First-principles data

Task: estimate the rev-vdW-DF2 result for a substitutional zirconium impurity on a host site 2.3 Å below the stepped (321) face of molybdenum (remark: run without spin, though it may be magnetic).
Answer: h_Zr above the clean-surface top atomic plane -2.31 Å, off-site displacement of Zr 0.02 Å, closest zirconium–molybdenum contact distance 2.68 Å, Bader effective charge of Zr 1.08 e and largest atomic displacement in the host lattice 0.21 Å